DFT results

Calculations on ordered W0.5Mo0.5O3 (No. 14) with DFT (r2SCAN) yield a net magnetic moment μ of 0.0 μB per atom.

With HSEsol, we obtain for rock-salt CdS a net magnetic moment μ of 0.0 μB per atom.

Calculations on Pd6Ge2P (No. 174) with DFT (r2SCAN) yield a net magnetic moment μ of 0.0 μB per atom.

Calculations on MnHfF6 (Fm-3m) with DFT (r2SCAN) yield a net magnetic moment μ of 0.0 μB per atom.

With DFT (r2SCAN), we obtain for NbBeAlH8 (P-42m) a net magnetic moment μ of 0.0 μB per atom.

Calculations on InSr2SbO6 (No. 14) with hybrid DFT (HSE06) yield a net magnetic moment μ of 0.0 μB per atom.

With HSEsol, we obtain for Ba3Bi2Si3O12 (P-3) a net magnetic moment μ of 0.0 μB per atom.

With DFT (r2SCAN), we obtain for MgNa6F8 (No. 225) a net magnetic moment μ of 0.0 μB per atom.

With r2SCAN+rVV10, we obtain for CaHI (No. 129) a net magnetic moment μ of 0.0 μB per atom.

With r2SCAN+U, we obtain for Cr5Cs12O16F7 (No. 146) (remark: the magnetic order is undecided) a net magnetic moment μ of 0.1 μB per atom.

Calculations on V3As2 (No. 83) with DFT (PBE) yield a net magnetic moment μ of 0.2 μB per atom.

With r2SCAN+U, we obtain for V2MgO6 (No. 139) a net magnetic moment μ of 0.0 μB per atom.

Calculations on InNaS2 (No. 3) with r2SCAN+rVV10 yield a net magnetic moment μ of 0.0 μB per atom.

Calculations on InPdCa (No. 189) with DFT (r2SCAN) yield a net magnetic moment μ of 0.0 μB per atom.

Calculations on PdCl2 (Immm) with HSE06+D3 yield a net magnetic moment μ of 0.0 μB per atom.

With DFT (PBE), we obtain for CdLi2GeS4 (No. 31) a net magnetic moment μ of 0.0 μB per atom.

Calculations on K2(NH3)H2 (P3m1) with DFT (PBE) yield a net magnetic moment μ of 0.0 μB per atom.

Calculations on BiCaF7 (No. 11) with DFT (r2SCAN) yield a net magnetic moment μ of 0.0 μB per atom.

Calculations on Mg2PoTe (No. 187) with r2SCAN+rVV10 yield a net magnetic moment μ of 0.0 μB per atom.

With DFT (r2SCAN), we obtain for CeCs3F6 (No. 225) a net magnetic moment μ of 0.1 μB per atom.

Calculations on Ga2Fe2GeN5 (No. 1) with DFT (r2SCAN) yield a net magnetic moment μ of 0.0 μB per atom.

With DFT (r2SCAN), we obtain for BiYBa2O6 (No. 12) a net magnetic moment μ of 0.0 μB per atom.

Calculations on Cr2NdBaO6 (No. 123) with DFT (PBE) (remark: 4f moments left out) yield a net magnetic moment μ of 0.0 μB per atom.

Calculations on LiBO2 (No. 14) with r2SCAN+rVV10 yield a net magnetic moment μ of 0.0 μB per atom.